Simulation summary

At the GGA-PBEsol level, the band of the N-H stretch of weakly hydrogen-bonded NH bonded to two Si (2 modes per cell) at the reacting site before the step N-H* + SiCl4 → N-SiCl3* + HCl on (0001) surface of β-Si₃N₄ bearing 6.0 NH₂ and 6.0 NH per square nanometer (lateral cell size 1.5 nm²) shows an average interatomic distance in the bonds that stretch of 1.040 Å.

According to r²SCAN+rVV10, the band of the antisymmetric Hf-O stretch of O bonded to three Hf and Si (one mode per cell) at the reacting site after the step O-H* + SiH3(NSi2H6) → O-SiH3* + disilazane on hydroxylated monoclinic HfO₂(1̄11) with terminal and bridging OH densities of 2.3 and 2.3 nm⁻² respectively (lateral cell size 1.3 nm²) (remark: the product may have lower forms) has an average interatomic distance in the bonds that stretch of 2.200 Å and a bond-projected interatomic force constant in Cartesian coordinates of 2.3 eV/Å².